Relaxed structures from a DFT study of Ir on Ga's site in Ga3AlP4 (P-43m)

They can include metastable forms and reference structures, such as a clean host or a free molecule. Learned potentials proposed many of the starting structures, and made any amorphous part.

A periodic cell (Al6Ga17IrP24, charge -2, net moment 2 μB), relaxed in DD-RSH-CAM:
48
Lattice="-5.4595 -5.4595 5.4595 -5.4595 5.4595 5.4595 -5.4595 0 -10.9189" pbc="T T T"
P -6.813 -1.317 -9.545
Ga -8.173 0.041 -8.126
P -9.563 -1.362 -6.809
P -6.864 1.44 -6.777
Ga -8.145 -2.749 -5.495
Al -5.507 0.047 -5.481
Al -10.869 -5.415 -5.438
Al -10.949 -0.053 -5.404
Ga -8.229 2.707 -5.426
P -9.503 -4.027 -4.148
P -6.816 -1.355 -4.098
P -9.586 1.341 -4.066
P -12.183 -1.464 -4.008
Ga -13.593 -0.058 -2.769
Ir -10.912 -2.917 -2.735
Ga -5.471 -2.728 -2.73
Ga -8.24 -0.06 -2.691
Ga -2.727 0.015 -2.729
Ga -10.917 2.733 -2.73
P -9.652 -1.465 -1.451
P -6.832 -4.096 -1.357
P -4.095 -1.355 -1.353
P -12.245 1.343 -1.393
P -6.826 1.366 -1.38
P -9.564 4.142 -1.372
Al -10.884 -0.053 -0.054
Ga -8.229 -2.679 -0.045
Al -5.463 0.022 0.004
Ga -8.203 2.747 -0.023
P -9.549 -4.095 1.346
P -9.568 1.364 1.348
P -12.272 -1.364 1.351
P -6.824 -1.354 1.359
P -4.083 1.364 1.358
P -6.819 4.103 1.355
Ga -10.911 -2.724 2.715
Ga -5.463 -2.724 2.744
Ga -13.66 0.038 2.669
Ga -8.188 0.021 2.731
Ga -5.444 2.73 2.731
P -6.825 -4.094 4.115
P -9.553 -1.354 4.102
P -6.806 1.363 4.113
Ga -8.145 -2.679 5.504
Al -10.913 0.022 5.457
Ga -8.172 2.746 5.483
P -9.549 1.365 6.84
P -9.558 -1.355 9.557

A periodic cell (Al6Ga17IrP24, charge -3, net moment 1 μB), relaxed in DD-RSH-CAM with forces of up to 0.10 eV/Å left:
48
Lattice="-5.4595 -5.4595 5.4595 -5.4595 5.4595 5.4595 -5.4595 0 -10.9189" pbc="T T T"
P -6.814 -1.329 -9.549
Ga -8.162 0.045 -8.116
P -6.795 1.459 -6.866
P -9.538 -1.388 -6.801
Ga -8.173 -2.823 -5.466
Al -5.529 0.044 -5.515
Ga -8.212 2.634 -5.483
Al -10.861 -5.417 -5.434
P -9.594 -4 -4.091
P -12.251 -1.51 -4.086
P -6.825 -1.377 -4.122
P -9.59 1.297 -4.084
P -4.102 1.346 -4.129
Ir -10.913 -2.75 -2.736
Ga -5.48 -2.736 -2.743
Ga -8.242 -0.097 -2.69
Ga -2.738 0 -2.744
Ga -10.923 2.696 -2.745
P -9.584 -1.492 -1.391
P -4.104 -1.366 -1.359
P -12.254 1.299 -1.405
P -6.826 1.363 -1.395
P -9.573 4.13 -1.398
Al -10.879 -0.091 -0.066
Ga -8.19 -2.689 -0.007
Al -5.47 0.017 0.001
Ga -8.214 2.74 -0.046
P -12.31 -1.386 1.313
P -9.576 1.36 1.334
P -4.085 1.352 1.345
P -6.826 4.094 1.337
P -6.793 -1.356 1.392
Ga -13.687 0.049 2.629
Ga -10.939 -2.726 2.673
Ga -8.192 0.027 2.719
Ga -5.448 2.72 2.715
Ga -5.448 -2.734 2.76
P -9.592 -1.353 4.047
P -6.831 -4.118 4.099
P -12.302 1.354 4.087
P -6.806 1.358 4.106
P -4.103 4.079 4.093
Ga -8.194 -2.69 5.44
Al -10.921 0.016 5.435
Al -5.505 -0.099 5.505
Ga -8.173 2.739 5.479
P -9.558 1.356 6.827
Ga -8.138 -0.102 8.12

A periodic cell (Al6Ga17IrP24, charge +1, net moment 1 μB), relaxed in DD-RSH-CAM:
48
Lattice="-5.4595 -5.4595 5.4595 -5.4595 5.4595 5.4595 -5.4595 0 -10.9189" pbc="T T T"
P -6.809 -1.34 -9.551
P -6.841 1.473 -6.804
P -9.572 4.115 -6.794
Ga -8.136 -2.687 -5.517
Al -5.431 0.046 -5.469
Al -10.884 -0.028 -5.437
Ga -8.232 2.773 -5.401
P -9.525 -3.997 -4.115
P -6.799 -1.342 -4.127
P -9.566 1.357 -4.081
P -12.193 -1.457 -4.004
Ga -8.197 -0.029 -2.76
Ir -10.912 -2.828 -2.731
Ga -13.633 -0.026 -2.698
Ga -2.723 -0.009 -2.728
Ga -10.913 2.744 -2.728
Ga -5.459 2.726 -2.703
P -9.647 -1.453 -1.443
P -4.091 -1.371 -1.362
P -6.847 1.337 -1.368
P -12.262 1.359 -1.376
P -9.558 4.12 -1.363
Ga -8.192 -2.766 -0.014
Al -10.948 -0.024 -0.013
Al -5.463 -0.008 -0.011
Ga -8.19 2.731 -0.006
P -6.838 -1.365 1.337
P -9.55 1.331 1.334
P -9.552 -4.087 1.38
P -12.286 -1.347 1.391
P -4.118 1.364 1.363
P -6.816 4.088 1.366
Ga -5.447 -2.73 2.704
Ga -8.184 -0.01 2.731
Ga -2.719 0.036 2.709
Ga -10.898 2.728 2.705
Ga -13.645 0.034 2.754
Ga -5.47 2.723 2.755
P -6.812 -4.084 4.084
P -9.532 -1.364 4.125
P -4.083 -1.345 4.078
P -6.816 1.327 4.132
P -12.249 1.367 4.098
Al -5.477 -5.419 5.469
Ga -8.176 -2.765 5.474
Al -10.907 -0.006 5.474
Ga -8.177 2.731 5.468
P -9.523 1.339 6.829

A periodic cell (Al6Ga17IrP24, charge -4), relaxed in DD-RSH-CAM with forces of up to 0.12 eV/Å left:
48
Lattice="-5.4595 -5.4595 5.4595 -5.4595 5.4595 5.4595 -5.4595 0 -10.9189" pbc="T T T"
P -6.804 -1.321 -9.547
Ga -8.149 0.031 -8.084
P -6.732 1.432 -6.902
P -9.558 -1.383 -6.775
Al -5.534 0.035 -5.504
Ga -8.141 2.636 -5.536
Ga -8.216 -2.82 -5.407
Al -10.958 -0.046 -5.4
P -6.835 -1.368 -4.092
P -9.556 1.349 -4.102
P -9.616 -4.033 -4.039
P -12.204 -1.431 -4.041
Ir -10.906 -2.73 -2.745
Ga -5.48 -2.716 -2.725
Ga -8.241 -0.044 -2.677
Ga -2.725 0.029 -2.74
Ga -10.909 2.707 -2.74
P -6.851 -4.091 -1.378
P -14.988 -1.368 -1.383
P -9.617 -1.433 -1.438
P -4.099 -1.332 -1.352
P -12.261 1.351 -1.382
P -6.792 1.402 -1.383
P -9.559 4.139 -1.387
Ga -8.227 -2.645 -0.058
Al -10.859 -0.043 -0.079
Al -16.289 0.034 0.03
Al -5.455 0.049 0.018
Ga -8.197 2.763 -0.035
P -9.547 -4.097 1.321
P -12.259 -1.384 1.292
P -6.805 4.128 1.336
P -6.807 -1.329 1.384
P -9.567 1.396 1.35
P -4.05 1.368 1.358
Ga -13.667 0.025 2.608
Ga -10.9 -2.7 2.678
Ga -8.18 0.063 2.726
Ga -5.423 2.744 2.705
Ga -5.465 -2.703 2.766
P -6.817 -4.103 4.119
P -9.557 -1.329 4.065
P -6.79 1.401 4.096
Al -10.911 0.05 5.426
Ga -8.129 -2.647 5.496
Ga -8.167 2.764 5.477
P -9.572 1.402 6.824
Ga -8.122 -0.042 8.117

A periodic cell (Al6Ga17IrP24, net moment 2 μB), relaxed in DD-RSH-CAM:
48
Lattice="-5.4595 -5.4595 5.4595 -5.4595 5.4595 5.4595 -5.4595 0 -10.9189" pbc="T T T"
P -6.807 -1.332 -9.543
Ga -8.165 0.062 -8.189
P -9.518 -1.341 -6.83
P -6.817 1.488 -6.825
P -9.58 4.119 -6.787
Ga -8.139 -2.722 -5.5
Al -5.447 0.065 -5.484
Al -10.926 -5.397 -5.436
Al -10.914 -0.057 -5.435
Ga -8.235 2.738 -5.421
P -9.558 -3.977 -4.095
P -12.275 -1.484 -4.087
P -6.796 -1.339 -4.134
P -9.573 1.325 -4.077
Ir -10.916 -2.731 -2.728
Ga -13.632 -0.056 -2.73
Ga -8.203 -0.059 -2.73
Ga -2.725 -0.015 -2.73
Ga -10.916 2.728 -2.73
Ga -5.488 2.73 -2.736
P -9.565 -1.481 -1.363
P -4.094 -1.37 -1.354
P -12.259 1.328 -1.382
P -6.846 1.342 -1.371
P -9.566 4.128 -1.374
Ga -8.149 -2.75 0.029
Al -10.92 -0.053 -0.021
Al -5.469 -0.005 -0.003
Ga -8.202 2.736 -0.018
P -9.561 1.341 1.334
P -9.547 -4.088 1.381
P -6.806 -1.363 1.381
P -12.314 -1.343 1.372
P -4.123 1.366 1.359
P -6.818 4.086 1.355
Ga -5.426 -2.728 2.734
Ga -8.188 0.004 2.73
Ga -13.667 0.06 2.727
Ga -10.906 2.735 2.708
Ga -5.467 2.731 2.753
P -6.823 -4.086 4.08
P -9.57 -1.364 4.08
P -6.813 1.338 4.129
P -12.252 1.367 4.098
Ga -8.223 -2.75 5.429
Al -10.907 -0.003 5.462
Ga -8.172 2.737 5.476
P -9.529 1.344 6.829

A periodic cell (Al6Ga17IrP24, charge -2), relaxed in DD-RSH-CAM with forces of up to 0.11 eV/Å left:
48
Lattice="-5.4595 -5.4595 5.4595 -5.4595 5.4595 5.4595 -5.4595 0 -10.9189" pbc="T T T"
P -6.815 -1.306 -9.541
Ga -8.153 0.106 -8.136
P -9.501 -1.356 -6.823
P -6.836 1.559 -6.82
Ga -8.114 -2.792 -5.524
Al -5.515 0.096 -5.519
Al -10.886 -5.361 -5.416
Al -10.961 -0.136 -5.414
Ga -8.284 2.665 -5.415
P -9.561 -3.898 -4.117
P -6.803 -1.356 -4.148
P -9.62 1.268 -4.053
P -4.105 1.355 -4.099
Ga -5.524 2.73 -2.782
Ir -10.928 -2.724 -2.738
Ga -8.248 -0.142 -2.695
Ga -2.74 -0.012 -2.74
Ga -10.929 2.714 -2.738
P -4.107 -1.372 -1.356
P -12.239 1.27 -1.426
P -6.864 1.337 -1.398
P -9.583 4.155 -1.395
P -9.547 -1.58 -1.342
Al -10.895 -0.132 -0.065
Al -5.483 0.01 -0.003
Ga -8.225 2.743 -0.049
Ga -8.133 -2.725 0.061
P -12.357 -1.356 1.341
P -9.583 1.337 1.309
P -4.122 1.365 1.347
P -6.833 4.087 1.339
P -6.778 -1.349 1.417
Ga -8.201 0.025 2.723
Ga -13.703 0.107 2.658
Ga -10.925 2.726 2.699
Ga -5.473 2.727 2.744
Ga -5.418 -2.731 2.761
P -9.625 -1.352 4.028
P -6.836 -4.105 4.08
P -6.814 1.336 4.135
P -12.278 1.364 4.095
P -4.137 4.105 4.132
Ga -8.265 -2.725 5.38
Al -10.918 0.011 5.447
Ga -8.173 2.744 5.488
P -6.851 -1.582 6.786
P -9.533 1.337 6.839
Ga -8.151 -0.141 8.135

A periodic cell (Al6Ga17IrP24, charge -1, net moment 1 μB), relaxed in DD-RSH-CAM with forces of up to 0.11 eV/Å left:
48
Lattice="-5.4595 -5.4595 5.4595 -5.4595 5.4595 5.4595 -5.4595 0 -10.9189" pbc="T T T"
P -6.801 -1.293 -9.536
Ga -8.154 0.102 -8.145
P -9.513 -1.335 -6.83
P -6.889 1.545 -6.738
Ga -8.07 -2.719 -5.558
Al -5.481 0.099 -5.483
Al -10.883 -5.365 -5.428
Al -10.929 -0.089 -5.404
Ga -8.291 2.738 -5.356
P -9.464 -3.928 -4.181
P -6.789 -1.331 -4.125
P -12.201 -1.541 -4.028
P -9.605 1.311 -4.037
Ga -13.588 -0.094 -2.753
Ir -10.905 -2.929 -2.732
Ga -8.235 -0.098 -2.698
Ga -2.72 0.006 -2.725
Ga -5.478 2.741 -2.734
Ga -10.909 2.752 -2.725
P -9.626 -1.54 -1.417
P -12.214 1.313 -1.414
P -6.848 1.347 -1.382
P -9.561 4.168 -1.372
P -6.8 -4.079 -1.35
P -4.087 -1.359 -1.35
P -15.035 -1.333 -1.327
Ga -8.179 -2.71 0.008
Al -10.891 -0.085 -0.044
Al -5.465 0.017 0.001
Ga -8.202 2.752 -0.026
P -9.56 1.347 1.33
P -9.544 -4.081 1.376
P -6.802 -1.351 1.377
P -12.307 -1.336 1.378
P -4.104 1.378 1.358
P -6.815 4.097 1.36
Ga -5.423 -2.718 2.741
Ga -8.182 0.019 2.735
Ga -13.663 0.097 2.696
Ga -10.907 2.739 2.712
Ga -5.455 2.735 2.758
P -6.816 -4.079 4.093
P -9.562 -1.351 4.094
P -6.802 1.343 4.142
Ga -8.183 -2.711 5.46
Al -10.901 0.018 5.468
Ga -8.16 2.753 5.493
P -9.514 1.347 6.848

A periodic cell (Al6Ga17IrP24, charge +1, atomic moments summing to 0.6 μB), relaxed in r2SCAN with forces of up to 0.10 eV/Å left:
48
Lattice="-5.4595 -5.4595 5.4595 -5.4595 5.4595 5.4595 -5.4595 0 -10.9189" pbc="T T T"
P -6.877 1.363 -6.895
P -9.581 4.12 -6.792
Ga -8.173 -2.708 -5.462
Al -5.431 0.019 -5.503
Ga -8.207 2.756 -5.463
Al -10.88 -0.02 -5.439
P -6.793 -1.353 -4.128
P -9.535 1.366 -4.097
P -9.599 -3.997 -4.025
P -12.215 -1.448 -4.022
Ga -8.115 0.042 -2.775
Ga -13.649 -0.015 -2.693
Ga -2.743 -0.007 -2.746
Ga -10.911 2.732 -2.737
Ir -10.926 -2.738 -2.648
P -9.515 -1.372 -1.472
P -4.092 -1.38 -1.38
P -12.279 1.366 -1.363
P -6.793 1.387 -1.379
P -9.534 4.088 -1.373
Ga -8.16 -2.754 -0.03
Al -10.915 -0.009 -0.032
Al -5.456 -0.008 -0.018
Al -0.044 0.035 0.033
Ga -8.169 2.72 -0.003
P -9.549 -4.076 1.337
P -12.27 -1.358 1.348
P -6.82 -1.379 1.343
P -9.53 1.334 1.338
P -4.116 1.365 1.37
P -6.822 4.095 1.367
Ga -5.461 -2.763 2.714
Ga -10.886 -2.713 2.73
Ga -13.642 0.003 2.737
Ga -8.162 -0.011 2.722
Ga -2.779 -0.046 2.695
Ga -10.899 2.714 2.697
Ga -5.474 2.728 2.747
P -6.842 -4.1 4.082
P -9.511 -1.361 4.101
P -4.108 -1.395 4.097
P -12.255 1.35 4.078
P -6.812 1.336 4.12
Ga -8.189 2.711 5.448
Ga -8.186 -2.762 5.472
Al -10.904 -0.018 5.459
P -9.528 1.334 6.821
P -6.833 4.081 6.821
